Calculated properties

hybrid DFT (HSE06) gives Al₂GaB₂P₅ in Cm, No. 8 (+4.5% uniaxial strain along [010]) a calculated Eg of 1.40 eV.
hybrid DFT (HSE06) gives AsNO in Cc, No. 9 (on the lattice of PNO) a calculated Eg of 4.20 eV.
r2SCAN+D3(BJ)-ATM predicts that Sc₂AsTe in P6₃/mmc, No. 194 has a calculated Eg of 0.00 eV.
DFT-PBEsol gives Al₆Si₅ in R-3c, No. 167 (on the lattice of Al6Ge5) a calculated Eg of 0.48 eV.
DFT (LDA) gives K₃BiSe₄ in Cmmm, No. 65 a calculated Eg of 0.00 eV.
DFT-PBEsol gives YSbV₂O₈ in I-4m2, No. 119 a calculated Eg of 2.17 eV.
DFT (r2SCAN) predicts that CdPb₃Sn₂S₆ in Pm, No. 6 (at 6 GPa) has a calculated Eg of 0.00 eV.
In experiments on unstrained MgSe (zinc blende, F-43m), the band gap is 4.05 eV (300 K). MN12-SX predicts that B4 magnesium selenide (-4.5% biaxial strain in the (10-10) plane) has a calculated Eg of 3.70 eV.